Calculated properties

According to transition-state theory on optB88-vdW//r²SCAN+rVV10, the reaction C8H17S* + H* → OctSH at a full inhibitor layer of 1-octanethiol (bound by OctSH + OH* → C8H17S* + H2O; 4.5 per nm²) on a-Al2O3 with a surface OH coverage of 7.2 per nm² (in-plane cell area 1.11 nm²) (remark: r2SCAN+rVV10 missed its lab check on layers' densities and losses; one patch of a glass that a learned potential made; the saddle may be that of another motion; the slab has a lower form) has an Arrhenius activation energy for the forward reaction (250 °C) of 1.12 eV, a log10 k_fwd (k_fwd in s⁻¹) at 250 °C of 2.8 and a log10 of the backward rate constant (s⁻¹) at 250 °C of 8.4.